DFT results

compound & space group & functional & shear modulus μ [GPa] & Young's modulus [GPa] & lab value \\
\hline
C3A & R-3, No. 148 & r2SCAN+rVV10 & 57 & 147 & Ca3Al2O6 (Pa-3): Young's modulus 145 GPa \\
CdBeGe2P4 & I-4, No. 82 & r2SCAN meta-GGA & 51 & 127 & - \\